DFT results

| Formula | Space group | Theory | Computed energy gap [eV] |
|---|---|---|---|
| CsAcTa2O7 | P4/mmm | DFT-HSE06 | 3.9 |